[HSE] ordered Mg0.25Cd0.5Zn0.25Sb in P21, no. 4: calculated electronic band gap = 0.72 eV